Q: What does PBEsol give for orthorhombic Sn₆Ni₂Co (Immm, No. 71)?
A: The ΔHf is -0.22 eV per atom.